When cubic SnCuPdLu (F-43m) is calculated with HSE12s, the C44 is 51.32 GPa, the Poisson's ratio (Voigt–Reuss–Hill average) is 0.362, the polycrystalline longitudinal sound velocity is 3.782 km/s, the S-wave velocity of the polycrystalline material is 1.761 km/s and the Debye temperature derived from elastic moduli is 224.2 K.
When monoclinic Zn4Cs2Rb2As3P (Cm) is calculated with HSE06, the atomic volume is 29.5 Å³ per atom.
We ran PET-OMat-S (machine-learned potential) on Nb2GeC MAX phase (P63/mmc) (on the lattice of Nb2AuC) and found that its lowest Γ-point phonon frequency excluding acoustic modes (imaginary reported as negative) is 66.09 1/cm.
We ran PBEsol on tetragonal NdLaBa2N2 (P4mm) (remark: doubtful: the cell and its end members may not have kept one structure) and found that its energy relative to the composition-weighted average of BaLaN and BaNdN in their P4/nmm forms is -7.008 meV/atom.
When tetragonal In2Au2Ca (I4/mmm) is calculated with PET-OMat-S (machine-learned potential), the lowest Γ-point phonon frequency excluding acoustic modes (imaginary reported as negative) is 32.38 1/cm.
We ran optPBE-vdW on rhombohedral Zn3Sc4Si (R-3m) and found that its heat of formation is -0.47 eV per atom.
We ran LDA on trigonal Sn2VS5Se (P3m1) (remark: doubtful: it includes the strain energy of another functional's geometry) and found that its heat of formation is -0.55 eV per atom.
We ran HSE06 on tetragonal Ga2Nb3 (P4/mbm) and found that its heat of formation is -0.48 eV per atom.
When tetragonal PtNb (P4/mmm) is calculated with PET-OMat-S (machine-learned potential), the bulk modulus K is 223 GPa.
When Mg2ZnCdSe4 (Cm) is calculated with LDA, the calculated band-gap energy is 1.52 eV.
We ran PBEsol on trigonal In4NAs3 (P3m1) (at 6 GPa) and found that its lowest Γ-point phonon frequency excluding acoustic modes (imaginary reported as negative) is 19.07 1/cm.
When cubic VLi3Te4 (P-43m) is calculated with HISS, the C44 is 1.69 GPa and the Poisson's ratio (Voigt–Reuss–Hill average) is 0.314.
When monoclinic ZrCdGeO5 (C2/c) is calculated with PBEsol (remark: without LO-TO splitting), the highest phonon wavenumber at q = 0 (without LO–TO splitting) is 836 1/cm.
We ran MACE-MPA-0 (machine-learned potential) on hexagonal SnAs (P63/mmc) and found that its atomic volume is 24.7 Å³ per atom.
When cubic InRbCs2F6 (Fm-3m) is calculated with GW (G0W0 from r2SCAN), the calculated lowest direct band-gap energy E_dir is 9.469 eV.
We ran r2SCAN on rhombohedral ordered In0.4Al0.6N (R3m) (at 10 GPa) and found that its lowest Γ-point phonon frequency excluding acoustic modes (imaginary reported as negative) is 59.03 1/cm, its average high-frequency dielectric constant is 5.238 and its long-wavelength index of refraction (isotropic average) is 2.289.